Calculated properties

Formula & Case & Theory & Remark & Result \\
\hline
amorphous In-Zn oxide (In:Zn = 1:3) & O atom (of those within 4 Å) whose 1s level changes most at an O vacancy (charge 0) & r²SCAN with half a core hole & such values missed their lab check; a learned potential made the glass; most sites may ionize in a larger cell; some sites aren't minima in HSE06; some sites include a lasting rearrangement of the glass & highest value over 27 sites of the oxygen K-edge X-ray absorption onset shift, referenced to the same atom without the defect 0.27 eV; 1σ spread in the O K-edge onset shift across 27 sites 0.32 eV; mean shift of the O K-edge absorption onset for the 3 sites coordinated by 2 In and 2 Zn, relative to the same atom in the defect-free structure -0.50 eV; mean shift of the O K-edge absorption onset for the 4 sites coordinated by 3 In and 1 Zn, relative to the same atom in the defect-free structure -0.52 eV; mean shift of the O K-edge absorption onset for the 11 sites coordinated by 1 In and 3 Zn, relative to the same atom in the defect-free structure -0.29 eV; edge-onset shift of the O K-edge X-ray absorption, same atom with versus without the defect, mean over 7 sites bonded to 4 Zn -0.21 eV \\
amorphous In-Ga-Zn oxide (In:Ga:Zn = 1:2:1) & O atom (of those within 4 Å) whose 1s level changes most at an O vacancy (charge 0) & LAK with a full core hole on r²SCAN geometries & such values missed their lab check; a learned potential made the glass; some sites include a lasting rearrangement of the glass & mean shift of the O K-edge absorption onset for the 4 sites coordinated by 1 In and 2 Ga, relative to the same atom in the defect-free structure -0.29 eV; mean O K-edge threshold shift with respect to the defect-free structure at the same site, 9 sites bonded to 1 In, 1 Ga and 1 Zn -0.24 eV; mean O K-edge threshold shift with respect to the defect-free structure at the same site, 3 sites bonded to 1 In, 1 Ga and 2 Zn -0.43 eV; defect-induced shift of the O K-edge XANES centroid for the same atom (mean of 32 sites) 0.00 eV; O K-edge XANES centroid shift vs. the same atom without the defect (min of 32 sites) -0.38 eV; defect-induced shift of the O K-edge XAS centroid for the same atom (highest of 32 sites) 0.76 eV \\
amorphous InGaZnO4 of low density (5.53 g/cm³) & O atom (neighbours Ga at 1.82 Å (which has 4 O), Ga at 1.86 Å (4 O), Zn at 2.02 Å (4 O); 2.41 Å from the defect) at an O vacancy (charge +2; the missing O was bonded to 3 Ga and 1 Zn; nearest metals Ga at 2.1 Å, Zn at 2.3 Å, Ga at 2.4 Å, Ga at 2.4 Å and Ga at 3.1 Å) & r²SCAN with a full core hole & such values missed their lab check; a learned potential made the glass & chemical shift of the O K absorption edge onset vs. the same atom with the defect absent 0.11 eV; O K-edge absorption centroid shift relative to the same atom without the defect -0.29 eV \\
a-InGaZnO (In:Ga:Zn = 2:3:1) & O atom (neighbours Ga at 1.88 Å (which has 4 O), In at 2.05 Å (5 O), In at 2.36 Å (7 O), In at 2.44 Å (6 O); 2.31 Å from the defect) at an O vacancy (charge +2; the missing O was bonded to 3 In and 1 Ga; nearest metals In at 2.4 Å, In at 2.4 Å, In at 2.5 Å, Ga at 2.6 Å and Ga at 2.6 Å) & r²SCAN with half a core hole & such values missed their lab check; a learned potential made the glass; includes a lasting rearrangement of the glass & chemical shift of the O K absorption edge onset vs. the same atom with the defect absent -0.11 eV; O K-edge absorption centroid shift relative to the same atom without the defect 0.00 eV \\
a-GaZnO (Ga:Zn = 1:5) & O atom (neighbours Ga at 1.84 Å (which has 4 O), Zn at 1.91 Å (3 O), Zn at 1.99 Å (4 O); 3.03 Å from the defect) at an O vacancy (charge +2; the missing O was bonded to 1 Ga and 3 Zn; nearest metals Zn at 2.3 Å, Zn at 2.4 Å, Zn at 2.5 Å, Ga at 3.1 Å and Zn at 3.4 Å) & LAK with a full core hole on r²SCAN geometries & such values missed their lab check; a learned potential made the glass; includes a lasting rearrangement of the glass & chemical shift of the O K absorption edge onset vs. the same atom with the defect absent 0.03 eV; O K-edge absorption centroid shift relative to the same atom without the defect 0.00 eV \\
a-InGaO (In:Ga = 1:2) & O atom (neighbours Ga at 1.88 Å (which has 4 O), Ga at 1.90 Å (4 O), Ga at 1.91 Å (4 O); 2.08 Å from the defect) at an O vacancy (charge +2; the missing O was bonded to 3 Ga; nearest metals Ga at 2.0 Å, Ga at 2.1 Å, Ga at 2.2 Å, In at 3.2 Å and Ga at 3.7 Å) & r²SCAN with half a core hole & such values missed their lab check; a learned potential made the glass; includes a lasting rearrangement of the glass & chemical shift of the O K absorption edge onset vs. the same atom with the defect absent 0.39 eV; O K-edge absorption centroid shift relative to the same atom without the defect 0.06 eV \\
amorphous Ga-Zn oxide (Ga:Zn = 1:2) & O atom (neighbours Zn at 1.95 Å (which has 4 O), Zn at 1.98 Å (4 O), Zn at 2.01 Å (4 O), Zn at 2.02 Å (3 O); 3.26 Å from the defect) at an O vacancy (charge 0; the missing O was bonded to 4 Zn; nearest metals Zn at 1.5 Å, Zn at 1.6 Å, Zn at 1.9 Å, Zn at 2.2 Å and Zn at 3.1 Å) & r²SCAN with half a core hole & such values missed their lab check; a learned potential made the glass & chemical shift of the O K absorption edge onset vs. the same atom with the defect absent -0.52 eV; O K-edge absorption centroid shift relative to the same atom without the defect -0.12 eV \\
glassy Ga$_2$O$_3$ & O atom (of a hydroxyl; neighbours Ga at 1.83 Å (which has 4 O), Ga at 1.94 Å (4 O); H at 1.006 Å; 1.01 Å from the defect) at interstitial H (charge +1; as a hydroxyl; nearest metals Ga at 2.3 Å, Ga at 2.4 Å, Ga at 2.4 Å, Ga at 2.5 Å and Ga at 2.9 Å) & r²SCAN with a full core hole & such values missed their lab check; a learned potential made the glass & chemical shift of the O K absorption edge onset vs. the same atom with the defect absent 2.22 eV; O K-edge absorption centroid shift relative to the same atom without the defect 1.26 eV \\
a-InGaO (In:Ga = 2:1) & O atom (neighbours In at 2.12 Å (which has 6 O), In at 2.15 Å (3 O), In at 2.19 Å (6 O); 3.67 Å from the defect) at an O vacancy (charge 0; the missing O was bonded to 4 In; nearest metals In at 1.8 Å, In at 2.1 Å, In at 2.3 Å, In at 2.7 Å and Ga at 3.7 Å) & r²SCAN with a full core hole & such values missed their lab check; a learned potential made the glass & chemical shift of the O K absorption edge onset vs. the same atom with the defect absent 0.06 eV; O K-edge absorption centroid shift relative to the same atom without the defect -0.06 eV \\
a-InGaZnO (In:Ga:Zn = 1:4:1) & O atom (neighbours Ga at 1.85 Å (which has 4 O), Ga at 1.87 Å (4 O), In at 2.28 Å (6 O); 2.49 Å from the defect) at an O vacancy (charge 0; the missing O was bonded to 2 Ga and 1 Zn; nearest metals Ga at 1.6 Å, Zn at 1.7 Å, Ga at 2.2 Å, Ga at 2.6 Å and In at 3.3 Å) & LAK with a full core hole on r²SCAN geometries & such values missed their lab check; a learned potential made the glass & chemical shift of the O K absorption edge onset vs. the same atom with the defect absent -0.29 eV; O K-edge absorption centroid shift relative to the same atom without the defect -0.21 eV \\
a-InZnO (In:Zn = 1:2) & O atom (of a hydroxyl; neighbours Zn at 1.99 Å (which has 4 O), Zn at 2.03 Å (4 O), Zn at 2.12 Å (6 O); H at 0.986 Å; 0.99 Å from the defect) at interstitial H (charge +1; as a hydroxyl; nearest metals Zn at 2.3 Å, Zn at 2.4 Å, In at 2.5 Å, Zn at 2.5 Å and Zn at 2.6 Å) & LAK with a full core hole on r²SCAN geometries & such values missed their lab check; a learned potential made the glass & chemical shift of the O K absorption edge onset vs. the same atom with the defect absent 1.95 eV; O K-edge absorption centroid shift relative to the same atom without the defect 1.16 eV \\
amorphous In-Ga oxide (In:Ga = 1:5) & O atom (of a hydroxyl; neighbours Ga at 1.96 Å (which has 5 O), In at 2.13 Å (6 O); H at 0.989 Å; 0.99 Å from the defect) at interstitial H (charge +1; as a hydroxyl; nearest metals Ga at 2.5 Å, Ga at 2.6 Å, In at 2.7 Å, Ga at 3.2 Å and Ga at 3.4 Å) & r²SCAN with a full core hole & such values missed their lab check; a learned potential made the glass; includes a lasting rearrangement of the glass & chemical shift of the O K absorption edge onset vs. the same atom with the defect absent 1.07 eV; O K-edge absorption centroid shift relative to the same atom without the defect 0.91 eV \\
a-InGaZnO (In:Ga:Zn = 1:1:2) & O atom (neighbours Ga at 1.92 Å (which has 4 O), Ga at 1.99 Å (4 O), In at 2.10 Å (5 O), Zn at 2.32 Å (4 O); 3.8 Å from the defect) at an O vacancy (charge +2; the missing O was bonded to 2 Ga and 1 Zn; nearest metals Zn at 1.9 Å, Ga at 2.2 Å, Zn at 2.5 Å, Zn at 2.6 Å and Ga at 2.9 Å) & r²SCAN with a full core hole & such values missed their lab check; a learned potential made the glass; includes a lasting rearrangement of the glass & chemical shift of the O K absorption edge onset vs. the same atom with the defect absent 0.44 eV; O K-edge absorption centroid shift relative to the same atom without the defect -0.65 eV \\
a-InGaO (In:Ga = 3:1) & O atom (neighbours Ga at 1.85 Å (which has 4 O), In at 2.14 Å (5 O), In at 2.18 Å (5 O); 2.61 Å from the defect) at an O vacancy (charge 0; the missing O was bonded to 3 In and 1 Ga; nearest metals In at 1.5 Å, In at 2.4 Å, Ga at 2.5 Å, In at 2.6 Å and In at 2.8 Å) & LAK with a full core hole on r²SCAN geometries & such values missed their lab check; a learned potential made the glass; it may ionize in a larger cell; includes a lasting rearrangement of the glass & chemical shift of the O K absorption edge onset vs. the same atom with the defect absent -0.04 eV; O K-edge absorption centroid shift relative to the same atom without the defect -0.03 eV \\
a-GaZnO (Ga:Zn = 1:1) & O atom (neighbours Ga at 1.81 Å (which has 4 O), Ga at 1.84 Å (4 O), Zn at 2.11 Å (4 O); 3.52 Å from the defect) at an O vacancy (charge +2; the missing O was bonded to 2 Ga and 1 Zn; nearest metals Zn at 2.5 Å, Ga at 2.9 Å, Ga at 2.9 Å, Zn at 2.9 Å and Ga at 3.1 Å) & LAK with a full core hole on r²SCAN geometries & such values missed their lab check; a learned potential made the glass; includes a lasting rearrangement of the glass & chemical shift of the O K absorption edge onset vs. the same atom with the defect absent -1.00 eV; O K-edge absorption centroid shift relative to the same atom without the defect -0.33 eV \\
amorphous In-Ga-Zn oxide (In:Ga:Zn = 3:2:1) & O atom (neighbours Ga at 1.84 Å (which has 4 O), In at 2.11 Å (6 O), In at 2.14 Å (5 O); 2.73 Å from the defect) at an O vacancy (charge 0; the missing O was bonded to 1 In and 2 Ga; nearest metals In at 1.7 Å, Ga at 1.8 Å, Ga at 2.6 Å, Ga at 3.1 Å and In at 3.8 Å) & r²SCAN with a full core hole & such values missed their lab check; a learned potential made the glass & chemical shift of the O K absorption edge onset vs. the same atom with the defect absent 0.11 eV; O K-edge absorption centroid shift relative to the same atom without the defect -0.12 eV \\
amorphous In-Zn oxide (In:Zn = 1:5) & O atom (neighbours Zn at 2.07 Å (which has 4 O), In at 2.11 Å (4 O), In at 2.12 Å (4 O), Zn at 2.23 Å (4 O); 2.32 Å from the defect) at an O vacancy (charge +2; the missing O was bonded to 3 In and 1 Zn; nearest metals In at 2.3 Å, In at 2.4 Å, In at 2.7 Å, Zn at 2.8 Å and Zn at 3.2 Å) & r²SCAN with half a core hole & such values missed their lab check; a learned potential made the glass & chemical shift of the O K absorption edge onset vs. the same atom with the defect absent -0.54 eV; O K-edge absorption centroid shift relative to the same atom without the defect -0.64 eV \\